rhombohedral Lu$_2$GeI$_2$ [R$\bar{3}$m]
functional: r2SCAN, without spin-orbit coupling, over all directions
electron effective mass: 0.37 m_e

orthorhombic ordered Sn$_{0.5}$Ge$_{0.5}$O$_2$ [Cmmm]
functional: r2SCAN+rVV10, without spin-orbit coupling, over all directions
electron effective mass: 0.23 m_e